Calculated properties

gas-phase reaction CH3CH(CH3)NCHCHO → CH3C(CH3)NCHCHO + H by a collision-limit estimate on CCSD(T)//PBE0-D3(BJ) with Lindemann falloff (remark: not checked against measurements) → log10 of an upper bound on the rate constant in s⁻¹ (300 °C, in 100 Pa of N2) -13.5
wurtzite CdSe, Se-site Si by r²SCAN+rVV10 (remark: this charge state isn't settled) → Bader charge of the Si atom (defect charge 0) -0.23 e
clean copper (111) surface, reaction [C4H9S]* + Hf(OiPr)4 → OiPr* + [C4H9S]Hf(OiPr)3* (Hf(OiPr)4 = tetraisopropoxohafnium) at a full inhibitor layer of butanethiol (bound by BuSH → C4H9S* + ½ H2; 6.1 per nm²), 1.48 nm² cell by optB88-vdW//r²SCAN+rVV10 (remark: not checked against measurements; a product has no bond to the surface, and might desorb; a surface atom is drawn up, over an unknown barrier; the separated products may be too high) → reaction energy (from the separated reactants to the separated products) 4.15 eV
low-density amorphous structure of InGaZnO₄ at 5.53 grams per cubic centimetre, O atom (bonded to 2 In and 1 Zn; 2.88 Å from the defect) at an O vacancy holding one H (charge -1; as H on metal; the missing O was bonded to 1 Ga and 3 Zn; nearest metals Zn at 2.0 Å, Ga at 2.2 Å, Zn at 2.5 Å, Zn at 2.5 Å and Zn at 2.7 Å) by LAK on r²SCAN geometries (remark: such values missed their lab check; a learned potential made the glass; it may ionize in a larger cell; metals trap two of the electrons, and in HSE06 such forms are almost never as stable as charge +1) → quadrupole coupling C_Q of ¹⁷O 4.44 MHz
Rh(111) with an adatom, added Rh atom (originally bonded to 3 Rh) carrying 1 acac, 1.55 nm² cell by r²SCAN+rVV10 (remark: r2SCAN+rVV10's magnetism here may be an artefact) → Bader charge of the Rh atom 0.46 e, total Bader charge of the ligands -0.41 e, outward displacement of the Rh atom 0.02 Å, length of the Rh atom's shortest bond to the surface 2.50 Å, number of the Rh atom's remaining bonds to the surface 3
3C-SiC in F4̄3m, #216, C-site Fe, with the pure elements as reservoirs by rev-vdW-DF2 with HSE06 band edges (remark: not checked against measurements) → formation energy with Fermi level in mid gap 4.46 eV, most stable charge with Fermi level in mid gap 1 e
3C-SiC (space group F-43m) with 0.926% of the C atoms replaced by Ga (4.5×10²⁰ cm⁻³), periodic array of neutral dopants, at the undoped r2SCAN lattice, no spin-orbit coupling by TASK on r²SCAN geometries (remark: not checked against measurements) → computed mean energy of the minority-spin impurity band in the gap (above the valence band edge) 1.15 eV, computed bottom of the minority-spin impurity band in the gap (above the valence band edge) 1.10 eV, computed top of the minority-spin impurity band in the gap (above the valence band edge) 1.21 eV, filling of the minority-spin impurity band in the gap 67 %, share on Ga of the minority-spin impurity band in the gap 30 %, share on Ga's neighbors of the minority-spin impurity band in the gap 25 %
amorphous In-Ga-Zn oxide (In:Ga:Zn = 1:2:1), In atom (with a share of the trapped electrons; neighbours O at 2.14, 2.15, 2.21 and 2.41 Å; nearest metal Ga at 2.67 Å; 1.85 Å from the defect) at an O vacancy holding one H (charge -1; as H on metal; the missing O was bonded to 2 In and 1 Ga; nearest metals Ga at 1.6 Å, In at 1.9 Å, In at 2.3 Å, In at 3.2 Å and Zn at 3.3 Å) by r2SCAN meta-GGA (remark: such values missed their lab check, which had only other elements; a learned potential made the glass; metals trap two of the electrons, and in HSE06 such forms are almost never as stable as charge +1) → quadrupole coupling C_Q of ¹¹⁵In -290 MHz, field-gradient asymmetry η 0.25
SiH₂I₂_ads → SiHI₂_ads + H_ads on silicon-terminated tetragonal MoSi₂(112) by RPBE//rev-vdW-DF2 → energy of the transition state relative to the gas-phase reactant 0.49 eV
m-HfO₂, B interstitial defect, in its lowest form at each charge by HSE06 hybrid DFT (remark: not checked against measurements) → lowest principal value of the elastic dipole (positive if it expands the crystal) (charge -1, Fermi level at the valence band top) -1.6 eV, middle principal value of the elastic dipole (positive if it expands the crystal) (charge -1, Fermi level at the valence band top) 7.2 eV, highest principal value of the elastic dipole (positive if it expands the crystal) (charge -1, Fermi level at the valence band top) 16.1 eV
Lu-substituted wurtzite Al₀.₈₃Sc₀.₁₇N (4.17% cation-site substitution), stress-free, one quasi-random Al38Sc8Lu2N48 cell by r2SCAN meta-GGA (remark: the same calculation in r2SCAN+rVV10 missed its lab check) → electromechanical coupling kt² 11.8 %
amorphous Al2O3 with 7.2 OH per nm², reaction [C6H6N]* + MoCp2H2 → H* + [C6H6N]MoH(C5H5)2 (MoCp2H2 = bis(cyclopentadienyl)dihydridomolybdenum) at a full inhibitor layer of aniline (bound by aniline + OH* → C6H6N* + H2O; 4.5 per nm²), less one molecule per cell,, 1.11 nm² cell by optB88-vdW//r²SCAN+rVV10 (remark: not checked against measurements; one patch of a glass that a learned potential made; the slab has a lower form) → reaction energy (from the separated reactants to the separated products) 1.64 eV
chlorine-on-oxygen substitutional defect in amorphous indium-gallium-zinc oxide (In:Ga:Zn molar ratio of 2:3:1), at an O site originally bonded to Ga at 1.87 Å, Ga at 2.04 Å, In at 2.26 Å, In at 2.41 Å, Fermi level at the conduction band minimum, against ½Cl2 and ½O2 by HSE06 hybrid DFT (remark: a learned potential made the glass; not checked against measurements; one site in one model; may include the glass's own relaxation) → formation energy (charge +1) 2.09 eV, formation energy (charge -1) 3.69 eV
anatase TiO₂:Ga,Ta (4 Ga and 4 Ta at Ti sites, 8-formula-unit cell), lowest arrangement found, stress-free, space group P2/c, the ideal anatase cell's axes a ≤ b by PBEsol on r²SCAN+rVV10 geometries (remark: not checked against measurements) → mean Born effective charge of Ga along a 3.96 e, mean Born effective charge of Ga along b 3.96 e, mean Born effective charge of Ga along c 3.57 e, mean Born effective charge of Ta along a 5.80 e, mean Born effective charge of Ta along b 5.80 e, mean Born effective charge of Ta along c 5.84 e
Ni(O₂CH) + O₂CH dissociation channel of the isolated Ni(O₂CH)₂ molecule by ωB97M-V//ωB97X-D3(BJ) (remark: not checked against measurements; a ground state's spin is unsure) → bond dissociation energy at 0 K 4.19 eV
mono-H-terminated Si(111), one H per top-layer Si, etch step Br2(g) → Br (on a further H) + Br (on a further Si), with the surface's Si-Si and Si-H parted, which frees HBr (the first reaction of Br2 near the Si-Si back bond of (*Si)2SiBr2; once the site has reacted with 1 HBr), 1.15 nm² cell by RPBE//r²SCAN+rVV10 (remark: r2SCAN+rVV10 missed its lab check on barriers; another bond may react more easily) → activation barrier (from the adsorbed state) 0.86 eV, transition-state energy (relative to the separated reactants) 0.93 eV, reverse barrier 0.45 eV, overall barrier (largest rise from any state to a later one) 0.93 eV
ligand dissociation AlH(N(CH₃)₃)* → AlH* + N(CH₃)₃* on the Al/Sc-terminated (111) facet of Al₃Sc by r²SCAN+rVV10//rev-vdW-DF2 (remark: this method puts whole depositions too far uphill) → reaction energy (each species adsorbed separately) -0.01 eV
gas-phase reaction Si(nPr)Cl3 → SiHCl3 + propene by ωB97M(2)//PBE0-D3(BJ) (remark: not checked against measurements) → activation enthalpy at 298 K (one step) 325.6 kJ/mol
otherwise bare Si(001)-(2×1), reaction F* + H* → HF(g) (recombinative desorption) at the two atoms of one dimer (Ge-F and Ge-H), 2.36 nm² cell by r²SCAN+rVV10 (remark: this method missed its lab check on barriers) → activation barrier 1.71 eV, reverse barrier (from the adsorbed products) 0.37 eV
Mo(CO)₆* dissociation into Mo(CO)₅* and CO* on H-precovered Mo(110) (11.4 H/nm²), 1.75 nm² cell by harmonic transition-state theory on RPBE//rev-vdW-DF2 (remark: may be too fast, as any rise to the separated fragments isn't counted) → log10 of the forward rate constant in s⁻¹ (200 °C) 13.0, log10 of the forward rate constant in s⁻¹ (300 °C) 13.1, log10 of the forward rate constant in s⁻¹ (400 °C) 13.1, log10 of the reaction probability per collision from the gas (300 °C, if the layer doesn't block it) 0.0
MoB in I4₁/amd, #141, r2SCAN structure by HSE06 hybrid DFT → mean Fermi velocity 7.46 ×10⁵ m/s
gaseous Al(CF3)Cl, name: chloro(trifluoromethyl)aluminium by ωB97X-D3(BJ) → zero-point energy 0.404 eV, lowest harmonic wavenumber 26 cm-1, highest harmonic wavenumber 1167 cm-1
substoichiometric polar Pca2_1 ZrO₂ with uncompensated oxygen vacancies occupying 1.56% of the O sublattice, (001) film at +2% biaxial strain, Zr32O63 cell by r2SCAN meta-GGA (remark: not checked against measurements) → mean static permittivity (at fixed strain) 28.4, static permittivity normal to the film (at fixed strain) 29.8, mean optical permittivity 5.25, static permittivity along the long axis a (at fixed strain) 23.0, static permittivity along b (at fixed strain) 32.5, static permittivity along the polar axis c (at fixed strain) 29.8
SiH3N(CH3)2 adsorbed on Si-terminated NbSi2(10-12) by detailed balance with unit sticking on r²SCAN+rVV10//rev-vdW-DF2 (remark: the same calculation in rev-vdW-DF2 missed its lab check on binding energies; some starts fell apart, so it may be short-lived) → log10 of the desorption rate constant in s⁻¹ (200 °C) -0.1, log10 of the desorption rate constant in s⁻¹ (300 °C) 3.2, log10 of the desorption rate constant in s⁻¹ (400 °C) 5.5